Within RPA@r2SCAN, RbTcF6 in Fm-3m is found to have a heat of formation of -2.32 eV per atom. Mg2AuNi in P4/mmm was studied in TPSS, where its heat of formation equals -0.30 eV per atom. Rb2TiF4Cl2 in C2/m was studied in r²SCAN, where its static dielectric constant κ equals 7.2. BaSb2O6 in P4/mmm (-2% biaxial strain in the (001) plane) was studied in AM05, where its mean density of states in a window of roughly ±0.2 eV centred on E_F equals 0.211 states/eV per atom.